| crystal | symmetry | case | theory | remark | result | lab value |
|---|---|---|---|---|---|---|
| Cs2NaVClF5 | I4mm | spins alternating (101) planes | DFT-PBEsol | - | total magnetic moment per atom 0.00 μB per atom | - |
| tetragonal Al3PtCu2 | P4/mmm | - | DFT-r2SCAN | - | calculated density 8.267 g cm⁻³; average nearest-neighbour interatomic distance 2.594 Å; lattice constant a 3.094 Å; cell parameter along the c axis 8.461 Å; mean bond length between the Cu site and its 8 nearest neighbours 2.591 Å | - |
| Ba3Mg2Cu2As4 | P-3m1 | +2% uniaxial strain along [11-20], other dimensions held | DFT-PBEsol | doubtful: the gap is so narrow that the bands may be inverted | electron effective mass m* 0.59 m_e | - |
| MgSiB4 | Cmmm | - | TM | doubtful: it includes the strain energy of another functional's geometry | formation energy per atom 0.09 eV atom⁻¹ | - |
| tetragonal Co2B | I4/mcm | +0.5% axial strain in the [110] direction | HSE12s | doubtful: the cell isn't fully relaxed | total magnetic moment per atom 1.19 μB per atom | unstrained Co2B (Al2Cu type, I4/mcm): saturation moment per atom 0.507 μB (bulk magnetic measurements) |
| rhombohedral ZnPd4O8 | R-3m | - | DFT (LDA) | doubtful: it includes the strain energy of another functional's geometry | formation energy per atom -0.76 eV atom⁻¹ | - |
| Pd5Ni | P-62m | - | HSEsol | - | total magnetic moment per atom 0.50 μB per atom | - |
| monoclinic TaCd2N3 | C2/m | +1.6% axial strain in the [100] direction | M05 | - | calculated band gap 2.77 eV | - |
| hexagonal Al3Ti6C2N | P6_322 | (0001) plane strained biaxially by +1.5%, remaining dimensions unchanged | PET-OMat-S (machine-learned potential) | - | energy relative to the unstrained structure 6.399 meV atom⁻¹; direction-averaged in-plane stress σip (positive for tension) 4.832 GPa | - |
| tetragonal Mo3W4 | I4/mmm | - | r²SCAN-L | doubtful | density of states within about 0.2 eV of the Fermi energy 0.476 states/eV per atom | - |
| rhombohedral AuLi3S2 | R32 | - | DFT-PBEsol | - | lowest optical-branch frequency at the BZ center (negative for an imaginary mode) -101.5 cm-1; average electronic part of the relative permittivity 4.170; orientationally averaged refractive index in the long-wavelength limit 2.042; extraordinary minus ordinary refractive index 0.366 | - |
| ScZrN | P-6m2 | - | SCAN | - | density of states within about 0.2 eV of the Fermi energy 0.347 states/eV per atom | - |